First-principles data

With r²SCAN, we obtain for Ti5CuGa3 (P63/mcm) a Ga 4p electron count per atom (filled states) of 2.6 and a barycentre of the filled part of the Ga 4p band referenced to the Fermi energy of -2.34 eV.
Calculations on CsIn2ZrCl8 (P-1) with r2SCAN+rVV10 yield a Cs 5p electron count per atom (filled states) of 6.0, a barycentre of the filled part of the Cs 5p band referenced to the Fermi energy of -8.59 eV, an In 5s electron count per atom (filled states) of 1.4, a barycentre of the filled part of the In 5s band referenced to the Fermi energy of -4.48 eV, an In 5p electron count per atom (filled states) of 1.2 and a Zr 4d electron count per atom (filled states) of 2.4.
With r2SCAN+rVV10, we obtain for C4H12N2O13Si6 (C2/c) a C 2p electron count per atom (filled states) of 2.9, a DOS-weighted average of E − E_VBM over occupied C 2p states of -4.87 eV, an O 2p electron count per atom (filled states) of 5.2 and a DOS-weighted average of E − E_VBM over occupied O 2p states of -3.27 eV.
With r²SCAN, we obtain for MgZnSi2As4 (I-4) a Zn 3d electron count per atom (filled states) of 10, a DOS-weighted average of E − E_VBM over occupied Zn 3d states of -6.79 eV, a Si 3p electron count per atom (filled states) of 2.4, an As 4s electron count per atom (filled states) of 1.6, a DOS-weighted average of E − E_VBM over occupied As 4s states of -10.77 eV and an As 4p electron count per atom (filled states) of 4.1.
Calculations on CsPbAcSe3 (P21/m) with r2SCAN+rVV10 yield an Ac 5f electron count per atom (filled states) of 0.5, a DOS-weighted average of E − E_VBM over occupied Ac 5f states of -2.10 eV, a Se 4p electron count per atom (filled states) of 4.7 and a DOS-weighted average of E − E_VBM over occupied Se 4p states of -1.26 eV.
With r²SCAN, we obtain for EuYbH2Br2 (P4mm) a Eu 5d electron count per atom (filled states) of 1.2, a DOS-weighted average of E − E_VBM over occupied Eu 5d states of -5.14 eV, a Eu 4f electron count per atom (filled states) of 6.9, a DOS-weighted average of E − E_VBM over occupied Eu 4f states of -0.52 eV, an Yb 5d electron count per atom (filled states) of 1.2 and a DOS-weighted average of E − E_VBM over occupied Yb 5d states of -5.19 eV.
With r²SCAN, we obtain for K2IrTe3O12 (C2/m) a K 3p electron count per atom (filled states) of 6.0, a DOS-weighted average of E − E_VBM over occupied K 3p states of -13.08 eV, an Ir 5d electron count per atom (filled states) of 6.5, a DOS-weighted average of E − E_VBM over occupied Ir 5d states of -3.51 eV, a Te 5s electron count per atom (filled states) of 0.7 and a DOS-weighted average of E − E_VBM over occupied Te 5s states of -11.37 eV.
Calculations on Ho3Ga2 (I4/mcm) with r²SCAN yield a Ho 5d electron count per atom (filled states) of 2.0, a barycentre of the filled part of the Ho 5d band referenced to the Fermi energy of -1.64 eV, a Ga 4s electron count per atom (filled states) of 1.1, a barycentre of the filled part of the Ga 4s band referenced to the Fermi energy of -6.13 eV, a Ga 4p electron count per atom (filled states) of 2.5 and a barycentre of the filled part of the Ga 4p band referenced to the Fermi energy of -1.54 eV.
With r²SCAN, we obtain for Pd8In2Al (Immm) a Pd 4d electron count per atom (filled states) of 9.4, a barycentre of the filled part of the Pd 4d band referenced to the Fermi energy of -2.73 eV, an In 5s electron count per atom (filled states) of 1.1, a barycentre of the filled part of the In 5s band referenced to the Fermi energy of -6.20 eV, an In 5p electron count per atom (filled states) of 1.9 and a barycentre of the filled part of the In 5p band referenced to the Fermi energy of -3.58 eV.
With r²SCAN, we obtain for V6NiAu (Pm-3) a V 3d electron count per atom (filled states) of 4.0, a barycentre of the filled part of the V 3d band referenced to the Fermi energy of -1.69 eV, a Ni 3d electron count per atom (filled states) of 8.7, a barycentre of the filled part of the Ni 3d band referenced to the Fermi energy of -2.50 eV, an Au 5d electron count per atom (filled states) of 9.4 and a barycentre of the filled part of the Au 5d band referenced to the Fermi energy of -6.36 eV.
Calculations on La4MgZn2Ga (R-3m) with r²SCAN yield a Ga 4s electron count per atom (filled states) of 1.2, a barycentre of the filled part of the Ga 4s band referenced to the Fermi energy of -5.88 eV, a Ga 4p electron count per atom (filled states) of 2.1 and a barycentre of the filled part of the Ga 4p band referenced to the Fermi energy of -1.29 eV.
Calculations on In3Sn (P4/mmm) with r²SCAN yield a Sn 5p electron count per atom (filled states) of 2.3 and a barycentre of the filled part of the Sn 5p band referenced to the Fermi energy of -3.04 eV.